DFT results

- MoP (space group I41md): r²SCAN average Mo Bader charge 0.82 e, average P Bader charge -0.82 e